Simulation summary

HSE06 on r²SCAN geometries run on low-density amorphous InGaZnO4 (5.24 g/cm³), O atom (bonded to 2 In and 1 Ga; 3.24 Å from the defect) at an O vacancy holding one H (charge -1; as H on metal; the missing O was bonded to 1 Ga and 2 Zn; nearest metals Zn at 1.3 Å, Zn at 1.6 Å, Ga at 1.7 Å, In at 3.1 Å and Zn at 3.5 Å) (remark: such values missed their lab check; a learned potential made the glass; metals trap two of the electrons, and in HSE06 such forms are almost never as stable as charge +1) finished: quadrupole coupling C_Q of ¹⁷O = 5.03 MHz